formula & symmetry & case & method & remark & result & experiment \\
\hline
Zr4SnB2N2 & P63mc & species: N2 & DFT-r2SCAN & - & mean reaction energy for full N2 release 7.32 eV per molecule; theoretical gravimetric N2 release capacity 5.3 % & - \\
Cs4RbBiNbO3 & P21/c & - & r²SCAN+rVV10 & - & volume 36.8 Å3/atom & - \\
orthorhombic CaVO3 & - & (100) surface & DFT-r2SCAN & - & surface energy 1.26 J m-2 & - \\
FeGaN2 & I-42d & - & DFT-r2SCAN & - & shear modulus G 80 GPa; Young's modulus of elasticity 210 GPa & - \\
monoclinic thallium monosulfide & C2/c, #15 & - & r²SCAN+rVV10 & - & crystallographic density Dx 7.22 g/cm3; energy relative to competing phases 11 meV atom⁻¹; cohesive energy Ec 3.03 eV atom⁻¹ & TlS (tetragonal, I4/mcm): density 7.62 g/cm³ \\
orthorhombic Sc12Co4IrSn & Immm, #71 & - & DFT-r2SCAN & the magnetic order is undecided & maximum on-site magnetic moment 0.45 Bohr magnetons; magnetic polarization J 0.00 T; modulus of the electron spin polarization P(EF) 1 %; energetic preference for ferromagnetism over the lowest-lying alternative ordering 0.0 meV per magnetic atom & - \\
orthorhombic Tl2ZrO3 & Cmcm, #63 & - & DFT-r2SCAN & - & total magnetic moment per atom 0.00 μB/atom & - \\
BaGaThN3 & C2/c & - & r²SCAN+rVV10 & - & total magnetic moment per atom 0.00 μB/atom & - \\